DFT results

| Compound | Space group | Case | Functional | Volume [Å3/atom] |
|---|---|---|---|---|
| ordered Ge₀.₇₅Si₀.₂₅ | C2/m, No. 12 | +1% uniaxial strain along [001] | MACE-MPA-0 (machine-learned potential) | 22.6 |